Calculated properties

With rev-vdW-DF2, we obtain for the reaction Co(iPr-dad)2(g) + 3/2 Al(CH3)2Cl(g) → CoAl(s) + 1/2 AlCl3(g) + 23/6 CH3CHCH2(g) + 4 HCN(g) + 7/2 CH4(g) (iPr-dad: 1,4-diisopropyl-1,4-diazabutadiene) (remark: this method missed its lab check, putting depositions too far uphill) a ΔE_rxn (electronic) of 4.74 eV, a reaction free energy ΔG(T = 200 °C, p_i = 1 bar for each gas) of -2.87 eV, a reaction free energy ΔG(T = 300 °C, p_i = 1 bar for each gas) of -4.30 eV and a reaction free energy ΔG(T = 400 °C, p_i = 1 bar for each gas) of -5.71 eV.

Calculations on La-doped wurtzite AlN with La on 16.7% of cation sites, filling adjacent (0001) planes one after another (Al₄₀La₈N₄₈ cell at its equilibrium lattice parameters) with HSE06 (remark: this method missed its lab check) yield a calculated energy band gap (counting any defect levels) of 2.78 eV.

Calculations on pristine GaAs(110) after adsorption of 8.9 HF/nm² (cell area 1.35 nm²) with r²SCAN+rVV10 (remark: from a provisional projection) yield a H-F ICOHP (avg.), added H attached to 1 F of -9.02 eV and a mean hydrogen–fluorine bond order (ICOBI) for added hydrogen bound to 1 F of 0.63.

With optB88-vdW//rev-vdW-DF2, we obtain for the reaction CHCHCHCHCCH* → CHCHCH* + CHCCH* on Si-terminated PtSi(011) (axes b < a < c) (remark: the same calculation in rev-vdW-DF2 missed its lab check) an energy barrier for the surface reaction from the adsorbed initial state of 1.49 eV.